Computed values

Q: What does rev-vdW-DF2//r²SCAN+rVV10 give for the etch step (*O)2SiF2 + Cl2(g) → (*O)SiClF2 + *OCl (Cl2 breaking the Si-O back bond; once the site has reacted with 1 HF) on α-quartz SiO2(10-10) with 7.6 vicinal silanols per nm² (1.31 nm² cell) (remark: not checked against measurements)?
A: The initial-state adsorption energy Ead (negative for binding) is -0.34 eV, the energy of the product state with respect to the non-interacting reactants is 1.94 eV and the reaction energy at the most favourable site found (product relative to separated reactants) is 1.59 eV.